Simulation summary

Formula & Symmetry & Functional & Remark & Highest zone-center phonon frequency [cm-1] \\
\hline
Al4NP2Sb & P-4m2 & DFT-r2SCAN & without LO-TO splitting & 500 \\
molybdenum phosphide (MoP2) & C2/m & DFT-r2SCAN & without LO-TO splitting & 466 \\